First-principles data

* CoIr2Ni in C2/m: MACE-MPA-0 (machine-learned potential) shear modulus (Hill average) 157.6 GPa, Young's modulus (Hill average) 401.1 GPa, Poisson's ratio (Hill average) 0.273, longitudinal speed of sound in a polycrystal 5.601 km/s, transverse speed of sound in a polycrystal 3.132 km/s, elastic Debye temperature 441.7 K
* BiCa3H3P2Zn3 in R3: DFT (PBEsol) mean electron mass 0.45 m_e
* Pb9SiSn2 in P3m1: hybrid DFT (HSE06) energy of formation 0.27 eV/atom
* ZrSn3S6Se2 in R-3m: hybrid DFT (HSE06) calculated smallest direct gap 1.421 eV
* SSe2TeZr2 in Cm: DFT (LDA) (remark: doubtful: it includes the strain energy of another functional's geometry) energy of formation -1.29 eV/atom
* YZr2N3 in P-3m1: r²SCAN+D3(BJ)-ATM density of states within about 0.2 eV of the Fermi level 0.259 states/eV per atom
* MnMo2Pt4V in Cmmm: DFT (PBEsol) calculated band gap 0.00 eV
* GeSnV2 in Pmm2: PET-OMAD-S (machine-learned potential) energy of formation 0.15 eV/atom
* Zr3Sc3Ru2Au4 in I4/mmm: DFT (PBEsol) energy of formation -0.66 eV/atom
* Hg7Se6Te in R3m, at a pressure of 1 GPa: DFT (PBEsol) lowest optical phonon at the zone centre (negative if imaginary) 12.63 cm⁻¹
* Al2Co2GaIr in I4/mmm: DFT (r2SCAN) net moment 0.12 μB/atom
* ScAl2CNO in R-3m: DFT (PBEsol) energy of formation -1.66 eV/atom
* Co2Si2Ta in Fmmm: DFT (r2SCAN) density of states within about 0.4 eV of the Fermi level 0.468 states/eV per atom, highest zone-centre vibration of the computed cell 578.7 cm⁻¹
* V2Ru3Zn in P4/mmm: DFT (r2SCAN) lattice constant a 2.992 Å, lattice constant c 8.959 Å, density 9.743 g/cm³, mean distance to the nearest neighbour 2.543 Å
* AsRhTi in F-43m, uniaxial strain ∥ [111]: +2%: MACE-MPA-0 (machine-learned potential) energy relative to the unstrained cell 2.708 meV/atom, uniaxial stress, positive in tension 2.519 GPa
* Mg2YAg in F-43m: optPBE-vdW volume 22.5 Å³/atom
* AuCN in P6mm: rev-vdW-DF2 lowest optical phonon at the zone centre (negative if imaginary) 224.8 cm⁻¹, mean lattice thermal conductivity at 300 K 26.13 W/(m K), lattice thermal conductivity across the c axis at 300 K 0.874 W/(m K), lattice thermal conductivity along the c axis at 300 K 76.64 W/(m K), mean lattice thermal conductivity at 300 K with a single isotope of each element 26.16 W/(m K)
* Ca2MoO8Se in I-4: DFT (r2SCAN) density 4.162 g/cm³, mean distance to the nearest neighbour 1.836 Å, lattice constant a 5.157 Å, lattice constant c 11.49 Å, mean distance from Mo to its 4 nearest neighbours 1.779 Å, mean distance from Se to its 4 nearest neighbours 1.660 Å
* BaCa2La in P4/mmm: MS1 density of states within about 0.2 eV of the Fermi level 1.285 states/eV per atom, mean Fermi velocity 2.172 10⁵ m/s
* STeTi in C2/m: r²SCAN+rVV10 energy of formation -1.20 eV/atom
* HfO6Pb2Zr in P1: DFT (r2SCAN) (remark: without LO-TO splitting) top optical phonon 782 cm-1
* Cd2S3SeZn2 in R3m: DFT (LDA) (remark: without LO-TO splitting) top optical phonon 339 cm-1
* Li3SSe3Ta in Cm: HSEsol lowest optical phonon at the zone centre (negative if imaginary) 57.39 cm⁻¹
* ilmenite-type O3TiZn in R-3, under biaxial strain of +2.4% in the (0001) plane: r²SCAN+D3(BJ)-ATM volume 10.5 Å³/atom